At the hybrid DFT (HSE06) level, the (001) face of In2TeS2 [I4_1md] (top layer a half-occupied layer of In, then Te, from the bulk band edges) shows an electron affinity of 3.2 eV.
At the DFT (r2SCAN) level, the (101) face of ScAg4 [I4/m] (top layer Ag, then Ag and Sc) shows a work function φ of 4.2 eV.
According to DFT (r2SCAN), CaCu2O3 [Pmmn] has an average volume per atom of 12 A^3/atom.
At the hybrid DFT (HSE06) level, a Sn-on-Ba antisite defect in cubic barium tin oxide [Pm-3m] (remark: further charges may be stable) shows a (2+/0) CTL above the VBM of 1.47 eV and a (2+/0) CTL below the CBM of 1.04 eV.
According to r2SCAN+rVV10, the (001) face of Pr6RuBr10 [P-1] (top layer Br, then Br, Br and Pr) has a surface energy per unit area of 0.2 J m-2.
At the DFT (r2SCAN) level, the (001) face of Ag2NiRhO4 [P2/m] (top layer a half-occupied layer of Ag, then 2 O) shows a mean E_surf of 1.33 J m-2 and a mean surface stress (f_xx + f_yy)/2 (tension positive) of 1.7 N/m.
According to hybrid DFT (HSE06), the (11-20) face of KZnBe3F9 [P-6c2] (top layer a half-occupied layer of Be2F4, then F, from the bulk band edges) has an electron affinity of 2.1 eV.
At the r2SCAN with HSE06 band edges level, F on Se's site in Cu2ZnSiSe4 [Pmn21] (site 2a at 0 0.35 0.87) shows a (+/-) CTL above the VBM of 1.17 eV and a (+/-) CTL below the CBM of 0.50 eV.
According to DFT (r2SCAN), a substitutional Sc impurity at the Hf site in HfO2 (hafnium dioxide) [Pca2_1] (remark: the host may rearrange around Sc_Hf(+1)) has a (+/0) CTL above the VBM of -0.10 eV.
At the DFT (r2SCAN) level, the (105) face of Y5PdAl4 [P4/mmm] (top layer Y5PdAl4, then Y5PdAl4) shows a tensile surface stress τ averaged over in-plane directions of 1.5 N/m.
At the DFT (r2SCAN) level, a substitutional Zn impurity at the Al site paired with a substitutional Hf impurity at the Al site in AlN (aluminium nitride) shows a lowest energy found relative to the nearest-neighbour configuration for defects 4.37 Å apart in charge state 0 of 0.23 eV.
According to r2SCAN with HSE06 band edges, Nd on Li's site in LiTlNd2Mo4O16 [C2/c] (remark: further charges may be stable) has a zero-phonon line (ZPL) for hole capture at q = +1 of 3.01 eV, a reorganisation energy λ for hole capture by a centre of charge +1 of 0.45 eV, an average phonon energy ⟨ħω⟩ for hole trapping at a defect of charge +1 of 86 meV, a Huang–Rhys factor (lower bound) for hole capture in the +1 charge state of 5.2, a ΔE_b (classical, nonradiative hole capture, q = +1) of 3.71 eV and a vertical emission energy for radiative hole capture by the +1 state of 2.57 eV.
According to hybrid DFT (HSE06), H at an interstitial site paired with a missing Ga atom in GaSb (gallium(III) antimonide) has a total magnetic moment in charge state -1 of 1 Bohr magnetons and a total magnetic moment in charge state -2 of 0 Bohr magnetons.
According to hybrid DFT (HSE06), a Ge-on-N antisite defect in Ca4GeN4 [P2_1/c] (4e site (0.4, 0.52, 0.61)) (remark: further charges may be stable) has a (0/-) CTL above the VBM of 1.78 eV and a (0/-) CTL below the CBM of 0.68 eV.
At the DFT (r2SCAN) level, the (10-11) surface of YAg2Zn3 [P6/mmm] (ending in half a plane of Ag over Zn) shows a work function φ of 4.1 eV.
According to r2SCAN+rVV10, InS (indium(II) sulfide) [P6_3/mmc] has a calculated band gap energy E_g of the free-standing monolayer of 2.31 eV and a calculated minimum direct band gap of the monolayer of 2.39 eV.